| Formula | Space group | Case | Theory | Remark | Result |
|---|---|---|---|---|---|
| GaPdU | P-62m | Zn_Pd (next to 6 Ga and 3 U), 16.7% Zn substitution | PBEsol | - | a-axis length 6.808 Å; cell parameter along the c axis 4.165 Å; mean distance between the dopant and its 9 nearest neighbours 2.756 Å; relative change in volume per atom 0.652 % |
| Ba3GeO5 | P-43m | In_Ge, site fraction 1/4 | r²SCAN | - | a-axis length 5.600 Å; mean distance between the dopant and its 4 nearest neighbours 2.047 Å; relative change in volume per atom 1.664 % |
| Ni2Fe3Mn2 | C2/m | - | PBEsol | not the ground state; doubtful | a-axis length 10.69 Å; lattice parameter b 2.416 Å; cell parameter along the c axis 5.989 Å; calculated density 9.170 g/cm^3; mean nearest-neighbour distance 2.375 Å; β (conventional cell) 112.4 deg |
| TaNb4VC3 | P1 | - | r²SCAN | - | a-axis length 3.111 Å; lattice parameter b 4.912 Å; cell parameter along the c axis 8.126 Å |